Calculated properties

interstitial-type H defect near the interface of an orthorhombic HfO2(100) layer on non-crystalline SiO2, 1.9 Å deep in the amorphous SiO2 measured from interface #1, number of bonds: 1 to O for charge +1 e, 1 to Si for charge -1 e by HSE06 (remark: one site in one model; its depth differs with its charge; this method missed its lab check) → Fermi energy, from the orthorhombic HfO2 VBM, at which charge states +1 and -1 are equally stable 4.13 eV, depth of the (+1/-1) trap level below the conduction band edge of orthorhombic HfO2 1.90 eV, +1/-1 trap level above the valence band edge of amorphous SiO2 4.66 eV, depth of the (+1/-1) defect level below the conduction band edge of amorphous SiO2 2.81 eV
O vacancy in the interfacial region of orthorhombic HfO2(100) on amorphous Al2O3, distance to interface 2 = 1.0 Å, in a-Al2O3, nearest neighbors 2 × Al, 1 × Hf by HISS (remark: one site in one model; a lower structure may be missing; the same calculation in HSE06 missed its lab check) → Fermi energy, from the orthorhombic HfO2 VBM, at which charge states +2 and +1 are equally stable 4.08 eV